BN (boron nitride) [F-43m], O_{N}–Hᵢ, charge +1, spin 1/2, about C3v symmetry, nucleus: B with 1 H at 1.22 Å and 3 N at 1.51 Å, 1.22 Å from the atom with the most spin / PBEsol on HSE06 geometries (remark: this charge is never the stable one) / isotropic ¹¹B hyperfine coupling a 42.5 MHz / axial ¹¹B hyperfine coupling b (A∥ = a + 2b) 38.6 MHz / quadrupole coupling eQVzz/h of ¹¹B 0.08 MHz / net spin on the atom (in its Voronoi cell) 0.254 electrons